At the r2SCAN+rVV10 shifted to the HSE06 gap level, C<sub>10</sub>H<sub>16</sub>Br<sub>2</sub>N<sub>2</sub>Ni (P-1, No. 2) shows a lowest photon energy with direct absorption coefficient α<sub>dir</sub> ≥ 1 μm⁻¹ of 4.14 eV, a calculated absorption edge offset above E<sub>g</sub> of 0.30 eV, a lowest photon energy with direct absorption coefficient α<sub>dir</sub> ≥ 10 μm⁻¹ of 5.22 eV, a direct optical absorption coefficient α at λ = 589 nm of 0.00 per μm and a limiting efficiency of a 0.5-micrometre-thick solar cell based on the direct absorption spectrum of 0.0 %.
According to r2SCAN+rVV10 shifted to the HSE06 gap, AgCl<sub>6</sub>TeTl (P312, No. 149) has a lowest photon energy with direct absorption coefficient α<sub>dir</sub> ≥ 1 μm⁻¹ of 3.26 eV, a calculated absorption edge offset above E<sub>g</sub> of 0.28 eV, a lowest photon energy with direct absorption coefficient α<sub>dir</sub> ≥ 10 μm⁻¹ of 3.51 eV, a direct optical absorption coefficient α at λ = 589 nm of 0.00 per μm and a limiting efficiency of a 0.5-micrometre-thick solar cell based on the direct absorption spectrum of 2.3 %.
According to r2SCAN shifted to the HSE06 gap, cadmium gold oxide (CdAu<sub>2</sub>O<sub>4</sub>) (I4<sub>1</sub>/a, No. 88) has a lowest photon energy with direct absorption coefficient α<sub>dir</sub> ≥ 1 μm⁻¹ of 3.11 eV, a calculated absorption edge offset above E<sub>g</sub> of 0.14 eV, a lowest photon energy with direct absorption coefficient α<sub>dir</sub> ≥ 10 μm⁻¹ of 4.13 eV, a direct optical absorption coefficient α at λ = 589 nm of 0.00 per μm and a limiting efficiency of a 0.5-micrometre-thick solar cell based on the direct absorption spectrum of 3.5 %.
According to r2SCAN shifted to the HSE06 gap, Ce3AgGeS7 (P63, hexagonal) has a lowest photon energy with direct absorption coefficient α<sub>dir</sub> ≥ 1 μm⁻¹ of 2.96 eV, a calculated absorption edge offset above E<sub>g</sub> of 0.21 eV, a lowest photon energy with direct absorption coefficient α<sub>dir</sub> ≥ 10 μm⁻¹ of 4.47 eV, a direct optical absorption coefficient α at λ = 589 nm of 0.00 per μm and a limiting efficiency of a 0.5-micrometre-thick solar cell based on the direct absorption spectrum of 3.6 %.
At the r2SCAN+U+rVV10 shifted to the HSE06 gap level, ClFV (C2/m, No. 12) shows a lowest photon energy with direct absorption coefficient α<sub>dir</sub> ≥ 1 μm⁻¹ of 4.53 eV, a calculated absorption edge offset above E<sub>g</sub> of 0.18 eV, a lowest photon energy with direct absorption coefficient α<sub>dir</sub> ≥ 10 μm⁻¹ of 5.70 eV, a direct optical absorption coefficient α at λ = 589 nm of 0.00 per μm and a limiting efficiency of a 0.5-micrometre-thick solar cell based on the direct absorption spectrum of 0.0 %.
According to r2SCAN+rVV10 shifted to the HSE06 gap, C<sub>5</sub>H<sub>6</sub>N<sub>4</sub>O (P2<sub>1</sub>, No. 4) has a lowest photon energy with direct absorption coefficient α<sub>dir</sub> ≥ 1 μm⁻¹ of 3.26 eV, a calculated absorption edge offset above E<sub>g</sub> of 0.09 eV, a lowest photon energy with direct absorption coefficient α<sub>dir</sub> ≥ 10 μm⁻¹ of 3.30 eV, a direct optical absorption coefficient α at λ = 589 nm of 0.00 per μm and a limiting efficiency of a 0.5-micrometre-thick solar cell based on the direct absorption spectrum of 2.1 %.
According to r2SCAN shifted to the HSE06 gap, cesium mercury fluoride (Cs<sub>2</sub>HgF<sub>4</sub>) (I4/mmm, No. 139) has a lowest photon energy with direct absorption coefficient α<sub>dir</sub> ≥ 1 μm⁻¹ of 5.27 eV, a calculated absorption edge offset above E<sub>g</sub> of 1.47 eV, a lowest photon energy with direct absorption coefficient α<sub>dir</sub> ≥ 10 μm⁻¹ of 5.34 eV, a direct optical absorption coefficient α at λ = 589 nm of 0.00 per μm and a limiting efficiency of a 0.5-micrometre-thick solar cell based on the direct absorption spectrum of 0.0 %.
At the r2SCAN+U shifted to the HSE06 gap level, barium strontium manganese oxide (BaSrMn<sub>2</sub>O<sub>6</sub>) (P6<sub>3</sub>/mmc, No. 194) shows a lowest photon energy with direct absorption coefficient α<sub>dir</sub> ≥ 1 μm⁻¹ of 3.69 eV, a calculated absorption edge offset above E<sub>g</sub> of 0.25 eV, a lowest photon energy with direct absorption coefficient α<sub>dir</sub> ≥ 10 μm⁻¹ of 3.85 eV, a direct optical absorption coefficient α at λ = 589 nm of 0.00 per μm and a limiting efficiency of a 0.5-micrometre-thick solar cell based on the direct absorption spectrum of 0.6 %.